DFT results

Crystal & Space group & Case & Method & Remark & Result \\
\hline
Ta2NbNi3Al6 & Cm & neutral vacant Al site (VAl) (site 4 of 6), 36-atom cell & vdW-DF-cx & - & density of states within about 0.4 eV of the Fermi level 0.682 states/eV per atom \\
ordered MoSSe0.5Te0.5 & Cm & freestanding sheet, 1 layer & rev-vdW-DF2 & - & calculated band gap 1.4 eV \\
(001) FeRh2Al8 surface & Immm & 5.3 Å film & r2SCAN meta-GGA & not the ground state & density of states within about 0.2 eV of the Fermi level 0.417 states/eV per atom; largest spin moment on one atom 1.719 μB \\
Ge2SiC & Pm & neutral C self-interstitial (C_i), 24-atom cell & r2SCAN meta-GGA & - & largest shift of a host atom 0.752 Å \\